Calculated properties

| compound | space group | case | functional | remark | result |
|---|---|---|---|---|---|
| Na2NiVF7 | Imma | neutral Na vacancy (site 1 of 2), 44-atom cell | r2SCAN+rVV10 | not the ground state | total magnetization of the cell 15 Bohr magnetons; largest atomic spin magnetic moment 1.750 Bohr magnetons |
| Ti7Cu3Al4 | P4mm | - | DFT (PBEsol) | - | ΔEf -0.28 eV/atom |
| PbCdSeTe | P1 | neutral Te interstitial, 36-atom cell, from the pure elements | vdW-DF-C09 | doubtful: it includes the strain energy of another functional's geometry | energy of formation 0.36 eV |
| Sr2ZrMnO6 | Fm-3m | substitutional lanthanum on the strontium site, 1 out of 8 | DFT (PBEsol) | not the ground state | total magnetization of the cell 11 Bohr magnetons; largest atomic spin magnetic moment 2.285 Bohr magnetons |
| Sr2In3 | Fdd2 | - | HSE06 hybrid DFT | - | mean density of states in a window of roughly ±0.2 eV centred on EF 0.430 states/eV per atom |
| Au4Bi4O4SeS3 | Imm2 | - | SG4 | doubtful: it includes the strain energy of another functional's geometry | E_mix (ref. AuBiOS and AuBiOSe, both Cmme) 2.021 meV per atom |
| ordered Zr0.625Ti0.375N | P4/mmm | substitutional niobium on the zirconium site (site 3 of 3), Nb doping level: 20% | r2SCAN meta-GGA | - | mean density of states in a window of roughly ±0.4 eV centred on EF 0.378 states/eV per atom |
| TaNb8 (100) surface | I4/mmm | 9.8 Å thin film | r2SCAN+SOC | - | mean density of states in a window of roughly ±0.2 eV centred on EF 0.848 states/eV per atom |
| Ti4Pt3NiGe4 | R3m | Pd substituting for Ni, 1 in 4 | HSE06 hybrid DFT | - | calculated widest gap in the density of states around EF 1.174 eV; calculated HOMO-LUMO energy gap ΔEHL 1.174 eV |
| ordered In0.5Al0.5Se | Cc | - | PET-OMAD-S (machine-learned potential) | without LO-TO splitting | highest optical phonon frequency at Γ 362 1/cm |
| CdSn3Se4 | R-3m | (10-10) surface, 3.6 Å film | HSE06 hybrid DFT | - | calculated VBM–CBM gap 0.54 eV |
| Ti4AgZn | P4/mmm | - | BEEF-vdW | - | calculated VBM–CBM gap 0.00 eV |